Simulation summary

| compound | system | method | remark | ET,vert(-1→-2) − EV(GaN) [eV] | E_rel (q: -1 → -2, after the vertical transition) [eV] | ET,vert(-2→-1) − EV(GaN) [eV] | E_rel (q: -2 → -1, after the vertical transition) [eV] | mass-weighted atomic displacement on charge capture or emission, ΔQ (-1/-2) [amu^½ Å] |
|---|---|---|---|---|---|---|---|---|
| Ga vacancy near the GaN(1-100)/SiO2 interface | 1.5 Å from the interface 2 plane, in GaN, coordinated to 4 N | DFT-HSE06 | one site in one model; this method missed its lab check | 2.62 | 0.88 | 1.20 | 0.55 | 1.9 |